Crystal & Case & Method & Remark & Result \\
\hline
non-crystalline SiO$_2$ with 4.1 surface OH groups per square nanometer & reaction O-H* + Ru(cymene)(chd) → O-Ru(chd)(cymene·H)* (Ru(cymene)(chd) = (1,3-cyclohexadiene)(p-cymene)ruthenium) at a full inhibitor layer of bis(dimethylamino)dimethylsilane (bound by SiMe2(NMe2)2 + H* → SiC4H12N* + C2H7N; 2.1 per nm²), 1.45 nm² cell & rev-vdW-DF2//r²SCAN+rVV10 & not checked against measurements; from a constrained structure, not a true saddle; one patch of a glass that a learned potential made; the slab has a lower form & apparent activation energy relative to the separated reactants 1.47 eV; E$_a$ from the adsorbed state 2.20 eV; E$_{TS}$(inhibited) − E$_{TS}$(uninhibited), each at its best site 1.21 eV \\
clean ruthenium (0001) surface & reaction Hf(NMe2)4 → C8H23HfN4* + H* (by C-H scission; Hf(NMe2)4 = tetrakis(dimethylamido)hafnium) at a full inhibitor layer of chlorotrimethylsilane (bound by SiMe3Cl → SiC3H8Cl* + ½ H2; 1.9 per nm²), less one molecule per cell,, 1.57 nm² cell & optB88-vdW//r²SCAN+rVV10 & not checked against measurements; the inhibitors move aside, over an unknown barrier; the reference layer relaxed to a lower form & apparent activation energy relative to the separated reactants -1.37 eV; E$_a$ from the adsorbed state 0.43 eV; E$_{TS}$(inhibited) − E$_{TS}$(uninhibited), each at its best site 1.36 eV; E(adsorbed products) − E(separated reactants) -2.09 eV \\
NH$_2$/NH-terminated amorphous Si$_3$N$_4$ (4.3 NH$_2$/nm², 4.3 NH/nm²) & reaction [C3H4F3S]* + MoO2Cl2 → Cl* + [C3H4F3S]MoO2Cl at a full inhibitor layer of CF3C2H4SH (bound by CF3C2H4SH + NH2* → C3H4SF3* + NH3; 3.4 per nm²), less one molecule per cell,, 1.16 nm² cell & rev-vdW-DF2//r²SCAN+rVV10 & not checked against measurements; a higher saddle may lie on the way; a lower path may exist; an unconfirmed saddle; its edge-sharing tetrahedra may be unusually reactive; one patch of a glass that a learned potential made; the reference layer relaxed to a lower form; the slab has a lower form & apparent activation energy relative to the separated reactants 0.86 eV; E$_a$ from the adsorbed state 1.53 eV \\
amorphous HfO2 with 6.7 OH per nm² & reaction O-H* + HfCl4 → O-HfCl3* + HCl at a full inhibitor layer of butylamine (bound by BuNH2 + OH* → C4H10N* + H2O; 4.2 per nm²), 1.19 nm² cell & r²SCAN+rVV10 & not checked against measurements; from a constrained structure, not a true saddle; one patch of a glass that a learned potential made; the top may be a constrained point on the way into the layer & apparent activation energy relative to the separated reactants -0.31 eV; E$_{TS}$(inhibited) − E$_{TS}$(uninhibited), each at its best site 1.33 eV \\
clean tungsten (110) surface & reaction WCl5 → WCl4* + Cl* at a full inhibitor layer of (dimethylamino)trimethylsilane (bound by SiMe3(NMe2) → SiC5H14N* + ½ H2; 2.0 per nm²), 1.48 nm² cell & optB88-vdW//r²SCAN+rVV10 & not checked against measurements; from a constrained structure, not a true saddle; the inhibitors move aside, over an unknown barrier & apparent activation energy relative to the separated reactants -4.28 eV; E$_a$ from the adsorbed state 0.44 eV \\
amorphous Al2O3 with 7.2 OH per nm² & reaction Ru(tmm)(CO)3 → Ru(tmm)(CO)2* + CO (Ru(tmm)(CO)3 = tricarbonyl(trimethylenemethane)ruthenium) at a full inhibitor layer of butylphosphonic acid (bound by BuPO3H2 + OH* → PC4H10O3* + H2O; 5.4 per nm²), 1.11 nm² cell & ωB97M-V//r²SCAN+rVV10 & not checked against measurements; a structure isn't fully relaxed; a surface atom is drawn up, over an unknown barrier; from a constrained structure, not a true saddle; one patch of a glass that a learned potential made; the reference layer relaxed to a lower form; the slab has a lower form & apparent activation energy relative to the separated reactants 14.81 eV; E$_a$ from the adsorbed state 15.43 eV; E$_{TS}$(inhibited) − E$_{TS}$(uninhibited), each at its best site 14.10 eV \\
clean copper (111) surface & reaction Hf(NMe2)4 → C8H23HfN4* + H* (by C-H scission; Hf(NMe2)4 = tetrakis(dimethylamido)hafnium) at a full inhibitor layer of methanesulfonic acid (bound by MeSO3H → CH3SO3* + ½ H2; 5.4 per nm²), less one molecule per cell,, 1.48 nm² cell & r²SCAN+rVV10 & not checked against measurements; an unconfirmed saddle; the inhibitors move aside, over an unknown barrier; the reference layer relaxed to a lower form & apparent activation energy relative to the separated reactants -0.90 eV; E$_a$ from the adsorbed state 0.38 eV \\
amorphous SiOCN with 11% H (modelled as Si40O40N18C10H14) & reaction Si-O + H2O → Si-OH + H-O of one molecule with one Si-O bond, at one 1.65 Å bond picked for a low transition state, with the attacked Si bonded to 2 O and 2 N, and the leaving O to 2 Si at an angle of 134° to the bond & PBE0-D3(BJ) on r²SCAN+rVV10 geometries & barely checked against measurements; the glass is a bond-switching model; probably about 0.2 eV too low, to judge by coupled cluster on molecules & reaction barrier measured from the free molecule and the empty glass 0.32 eV; transition-state energy above the molecule's lowest state beside the bond 0.92 eV \\